PET-OMAD-S (machine-learned potential) run on Zn3HgSSe2Te (Pmm2) finished: volume = 24.4 Å³ per atom
DFT-PBEsol run on Ta3Nb3Ir2 (R32) finished: bulk modulus = 250 GPa
DFT-PBEsol run on RbSnInF6 (P1) finished: volume = 18.1 Å³ per atom
DFT-r2SCAN run on Ti2Ag2C (R-3m) finished: formation energy = -0.46 eV per atom